| compound | space group | system | method | remark | result | observed |
|---|---|---|---|---|---|---|
| tetragonal PtAg2Sr2O2Se2 | I4/mmm | - | SOGGA11 | - | average DOS within approximately ±0.2 eV of the Fermi level 0.331 states/eV per atom | - |
| Ba2CaRuO6 | I4/m | - | mBEEF | not the ground state | total magnetic moment per atom 0.20 Bohr magnetons per atom | - |
| tetragonal PtIrSr2Si2 | P-4m2 | under +5.4% shear between [100] and [001] | PET-OMat-S (machine-learned potential) | - | E(ε) − E(0) 4.388 meV atom⁻¹; σ_shear 0.511 GPa | - |
| monoclinic C3Si7 | Cm | under biaxial strain of +2.4% in the (001) plane | r2SCAN | doubtful | E(ε) − E(0) 14.49 meV atom⁻¹ | - |
| tetragonal Cu3IrSc4 | I4/mmm | ordered I4/mmm structure with 42% unlike-atom pairs | PBEsol | - | enthalpy of formation -0.47 eV per atom | - |
| monoclinic C10H10Cl4N2Pt | C2/m | - | r2SCAN+D3(BJ) | - | calculated lowest direct bandgap 0.988 eV | - |
| monoclinic C6H4ClNO | P21 | under biaxial strain of -2% in the (100) plane | CHGNet 0.3.0+D3(BJ) (machine-learned potential) | - | average volume per atom 10.8 Å³ per atom | - |
| cotunnite-type CaF2 | - | - | evGW@r2SCAN | - | calculated band-gap energy 12.68 eV | CaF2 (fluorite, Fm-3m): band gap 12.0 eV |
| tetragonal Ni3CoBa2P8 | P-4m2 | - | HLE17 | - | average DOS within approximately ±0.4 eV of the Fermi level 0.464 states/eV per atom | - |
| orthorhombic SnCoCuAg | Pmmm | - | r2SCAN+rVV10 | - | average volume per atom 14.6 Å³ per atom | - |
| triclinic InAgMgSe2S | P1 | ordered P1 structure with 56% unlike-atom pairs | PBEsol | - | average volume per atom 25.7 Å³ per atom | - |
| trigonal Ga6P2NSb3 | P3m1 | - | PBEsol | - | reflectance at 589 nm 38.76 %; refractive index at 589 nm 4.188; extinction coefficient k at 589 nm 0.662; refractive index at 193 nm 1.047; extinction coefficient k at 193 nm 2.474 | - |
| Ba3CoC4 | C2/m | - | PBEsol | - | Debye temperature from elastic wave velocities 224.6 K | - |
| cubic CoUBa2S6 | Fm-3m | - | PBEsol | - | lowest zone-center optical phonon frequency (negative if imaginary) -52.68 cm-1 | - |
| cubic SnMg6O8 | Fm-3m | under biaxial strain of +0.75% in the (001) plane | MACE-MPA-0 (machine-learned potential) | - | E(ε) − E(0) 0.772 meV atom⁻¹; mean in-plane normal stress in the tension-positive convention 1.496 GPa | - |
| Z phase (CrNbN) | - | under biaxial strain of +0.8% in the (100) plane | r2SCAN | - | average DOS within approximately ±0.2 eV of the Fermi level 0.366 states/eV per atom; E(ε) − E(0) 2.345 meV atom⁻¹; mean in-plane normal stress in the tension-positive convention 4.297 GPa | - |